Calculations on Ti$_{8}$CN$_{3}$ (space group C222) with GGA-PBEsol yield a density of states within about 0.4 eV of the Fermi level of 0.504 states/eV per atom.

Calculations on V2WTiO8 (space group Pm) (on the lattice of Nb2WTiO8) with GGA-PBE yield a density of states within about 0.4 eV of the Fermi level of 0.351 states/eV per atom and a spin polarisation near the Fermi level of 70.75 %.

Calculations on Ti5Ge3 (space group P63/mcm) (-3% biaxial strain in the (11-20) plane) with LDA (remark: doubtful: the average over energy may be far from the value at the Fermi level itself, and can even change the other way) yield a density of states within about 0.4 eV of the Fermi level of 0.674 states/eV per atom.

With r²SCAN, we obtain for ZrSiGe$_{2}$ (space group P$\bar{4}$m2) a density of states within about 0.4 eV of the Fermi level of 0.359 states/eV per atom.

Calculations on Co$_{3}$NiSi$_{8}$ (space group C2/m) (+1.5% biaxial strain parallel to (100)) with r²SCAN yield a density of states within about 0.4 eV of the Fermi level of 0.257 states/eV per atom, an energy relative to the unstrained cell of 6.839 meV/atom and a mean in-plane stress, positive in tension of 5.670 GPa.

With LAK, we obtain for Be$_{12}$Fe (space group I4/mmm) a density of states within about 0.4 eV of the Fermi level of 0.183 states/eV per atom.

Calculations on Nb2WTiO8 (space group Pm) (+1.6% biaxial strain in the (001) plane) with LDA yield a density of states within about 0.4 eV of the Fermi level of 0.496 states/eV per atom.

Calculations on TiVSi$_{2}$ (space group Pmm2) (-1.2% biaxial strain parallel to (010)) with GGA-PBEsol yield a density of states within about 0.4 eV of the Fermi level of 0.692 states/eV per atom.

Calculations on Co2NiSi6 (space group Cmmm) with GGA-PBE yield a density of states within about 0.4 eV of the Fermi level of 0.257 states/eV per atom.

With GGA-PBE, we obtain for Au$_{2}$CuSn$_{3}$ (space group C2/m) (uniaxially strained by +2% along [010], zero transverse strain) a density of states within about 0.4 eV of the Fermi level of 0.377 states/eV per atom and a uniaxial stress, positive in tension of 1.775 GPa.

Calculations on ZrNbTi$_{2}$O$_{8}$ (space group C222) (+0.8% biaxial strain parallel to (010)) with GGA-PBE (remark: doubtful: the average over energy may be far from the value at the Fermi level itself, and can even change the other way) yield a density of states within about 0.4 eV of the Fermi level of 0.351 states/eV per atom.

Calculations on Ge$_{9}$Si$_{2}$C$_{5}$ (space group Pm) with r²SCAN yield a density of states within about 0.4 eV of the Fermi level of 0.253 states/eV per atom.

Calculations on Ni (space group Fm$\bar{3}$m) with r²SCAN (remark: doubtful: the average over energy may be far from the value at the Fermi level itself, and can even change the other way) yield a density of states within about 0.4 eV of the Fermi level of 2.115 states/eV per atom.

With PBE+D3(BJ), we obtain for PdS2 (space group Pbca) (-1% uniaxial strain along [001]) (remark: doubtful) a density of states within about 0.4 eV of the Fermi level of 0.219 states/eV per atom.

With SCAN, we obtain for La$_{4}$PbSb$_{2}$ (space group I$\bar{4}$2d) (+1.6% biaxial strain parallel to (001)) (remark: doubtful: the average over energy may be far from the value at the Fermi level itself, and can even change the other way) a density of states within about 0.4 eV of the Fermi level of 0.827 states/eV per atom.

With r²SCAN, we obtain for Cr3CuN (space group No. 115) (constrained to the Cr3AgN lattice) a density of states within about 0.4 eV of the Fermi level of 0.444 states/eV per atom and a largest spin moment on one atom of 2.706 μB.

Calculations on ScBa$_{2}$Cu$_{3}$O$_{7}$ (space group Pmmm) (P = 4 GPa) with r²SCAN yield a density of states within about 0.4 eV of the Fermi level of 0.210 states/eV per atom.

Calculations on SnCdO$_{2}$ (space group P4mm) (P = 3 GPa) with LDA (remark: doubtful: the average over energy may be far from the value at the Fermi level itself, and can even change the other way) yield a density of states within about 0.4 eV of the Fermi level of 0.307 states/eV per atom.

Calculations on Cr$_{2}$Te$_{3}$ (space group P$\bar{3}$1c) (+2% biaxial strain parallel to (0001)) with GGA-PBEsol (remark: doubtful: the average over energy may be far from the value at the Fermi level itself, and can even change the other way) yield a density of states within about 0.4 eV of the Fermi level of 0.405 states/eV per atom.

With LDA, we obtain for Pb$_{5}$Ge$_{7}$ (space group P3) (fixed Sn$_{5}$Ge$_{7}$ cell) a density of states within about 0.4 eV of the Fermi level of 0.254 states/eV per atom.

Calculations on Hg$_{6}$S$_{5}$Se (space group P$\bar{3}$m1) (fixed Pb$_{6}$S$_{5}$Se cell) with GGA-PBEsol (remark: doubtful) yield a density of states within about 0.4 eV of the Fermi level of 0.423 states/eV per atom.

Calculations on Ti$_{3}$AlSi$_{2}$ (space group P6$_{3}$/mmc) with r²SCAN yield a density of states within about 0.4 eV of the Fermi level of 0.515 states/eV per atom.

Calculations on Ru$_{5}$NiGe$_{3}$Si$_{3}$ (space group Imm2) (uniaxial strain ε = +0.8% along [010]) with PBEsol+SOC yield a density of states within about 0.4 eV of the Fermi level of 0.430 states/eV per atom.

With GGA-PBE, we obtain for Fe$_{2}$PtPd$_{9}$ (space group P4/mmm) (fixed Fe$_{2}$PtNi$_{9}$ cell) a density of states within about 0.4 eV of the Fermi level of 0.921 states/eV per atom, a spin polarisation near the Fermi level of -17.31 % and a largest spin moment on one atom of 2.906 μB.

Calculations on TiIr3O8 (space group C2/m) (+1.2% uniaxial strain along [010]) with PBEsol+U yield a density of states within about 0.4 eV of the Fermi level of 0.420 states/eV per atom.

With r²SCAN, we obtain for Ga$_{2}$BiI (space group P3m1) a density of states within about 0.4 eV of the Fermi level of 0.291 states/eV per atom.

With r²SCAN, we obtain for TiVO$_{4}$ (space group C2/c) a density of states within about 0.4 eV of the Fermi level of 0.306 states/eV per atom, a spin polarisation near the Fermi level of 99.36 % and a largest spin moment on one atom of 0.985 μB.

Calculations on AlTaS$_{4}$ (space group P$\bar{6}$m2) with r2SCAN+rVV10 yield a density of states within about 0.4 eV of the Fermi level of 0.627 states/eV per atom.

Calculations on KLaCrO$_{4}$ (space group Cmmm) (opposite spins on successive (001) layers) with GGA-PBEsol (remark: doubtful) yield a density of states within about 0.4 eV of the Fermi level of 0.427 states/eV per atom and a spin polarisation near the Fermi level of 2.12 %.

Calculations on Co3PtNi8 (space group C2/m) with GGA-PBE yield a density of states within about 0.4 eV of the Fermi level of 1.368 states/eV per atom, a spin polarisation near the Fermi level of -69.68 % and a largest spin moment on one atom of 1.709 μB.

Calculations on Nb$_{3}$Mo$_{3}$Co$_{7}$ (space group R3m) with r²SCAN yield a density of states within about 0.4 eV of the Fermi level of 1.132 states/eV per atom.

Calculations on TiMo2ReS8 (space group P-6m2) with LDA yield a density of states within about 0.4 eV of the Fermi level of 0.314 states/eV per atom.